Simulation summary

Compound & Symmetry & Case & Method & Remark & Result \\
\hline
the reaction NH2N* → NHN* + H* on Hf/N-terminated HfN(100) & - & - & r2SCAN+rVV10//rev-vdW-DF2 & not checked against measurements; the program warned about an electronic state & reaction energy (each species adsorbed separately) -0.68 eV \\
amorphous Si2N2O with 1.7 NH2, 3.4 OH and 3.4 NH per nm² & - & surface N atom (bonded to 2 H, and to C of the adsorbate; accepting an H bond from O; 0.3 Å below the adsorbate-free surface's top heavy atom) beside reacted MeCHO (turned into C2H6NO (with NH2 from the slab, on Si)), coverage 0.85 per nm² & HSE06 ΔSCF on r2SCAN+rVV10 geometries & its lab check passed, but had no case like this; one small patch, and a learned potential made the glass; the surface is metastable, as it has a lower form; other products may be lower & core-level N 1s binding energy (from the vacuum level of the adsorbate-free surface, calibrated to one measured line) 404.18 eV; core-level N 1s binding-energy shift (relative to the substrate's own line) 1.92 eV \\
gaseous LaFCl2⁻ & - & doublet, anion of: dichlorofluorolanthanum & ωB97X-D3(BJ) & - & harmonic wavenumber (mode 1 of 6 in ascending order) 60 cm-1; harmonic wavenumber (mode 2 of 6 in ascending order) 78 cm-1; harmonic wavenumber (mode 3 of 6 in ascending order) 97 cm-1; harmonic wavenumber (mode 4 of 6 in ascending order) 278 cm-1; harmonic wavenumber (mode 5 of 6 in ascending order) 286 cm-1; harmonic wavenumber (mode 6 of 6 in ascending order) 475 cm-1 \\
CsCl-type RhAl Σ19 (532)[-111] symmetric tilt grain boundary & - & - & PBEsol & not checked against measurements & grain boundary energy 1.296 J/m² \\
Si0.5Ge0.5(100)-(2×1):H (1 H per dimer atom) & - & reaction Ge-H* + SiH2Cl2 → Ge-Cl* + SiH3Cl, 1.22 nm² cell, gas at 10 Pa & transition-state theory on HSE06-D3(BJ)//r2SCAN+rVV10 & r2SCAN+rVV10 missed its lab check on sticking probabilities; one random arrangement of the alloy & log10 of the net rate per site in s⁻¹, ignoring competing reactions (150 °C) -11.0; log10 of the net rate per site in s⁻¹, ignoring competing reactions (250 °C) -8.8; log10 of the net rate per site in s⁻¹, ignoring competing reactions (350 °C) -7.2; log10 of the net rate per site in s⁻¹, ignoring competing reactions (450 °C) -6.1 \\
AlSb & #216 & N on Sb's site at the intrinsic stacking fault on (111), charge 0 & r2SCAN (VASP) & - & relaxation volume (far from the fault) -57.3 Å³ \\
hydroxylated monoclinic ZrO2(-111), with 2.3 terminal OH, 2.3 bridging OH and 2.3 H2O per nm² & - & band of the wag of OH2 bonded to Zr (mixed with the rock of OH2 bonded to Zr; 3 modes per cell), 1.3 nm² cell & PBEsol & such values missed their lab check in r2SCAN+rVV10 & harmonic wavenumber (intensity-weighted mean) 1087 cm-1 \\
α-cristobalite SiO2(101) with 4.9 single silanols per nm² & - & reaction O-GaMe2* + O → O-GaMe(CH2)* + OH (hydrogen abstraction by a radical; following O-H* + GaMe3 → O-GaMe2* + CH4; the grafted Ga is bonded to one O and one OH of the surface), 1.63 nm² cell & rev-vdW-DF2//r2SCAN+rVV10 & not checked against measurements & activation barrier (from the adsorbed state) 0.13 eV; transition-state energy (relative to the separated reactants) -0.41 eV; reverse barrier (from the adsorbed products) 0.09 eV; overall barrier (largest rise from any state to a later one, desorption included) 0.42 eV \\